1. MgMn$_{2}$Hg$_{2}$Te$_{5}$ (No. 8), ferromagnetic configuration: DFT-r2SCAN largest spin moment on one atom 4.416 μB
2. cubic perovskite RbCdF$_{3}$: DD-r2SCANH onset of strong absorption (10 per μm) 9.970 eV, reflectance at 589 nm 2.733 %, refractive index at 589 nm 1.396, extinction coefficient at 589 nm 0.000, refractive index at 193 nm 1.450, extinction coefficient at 193 nm 0.000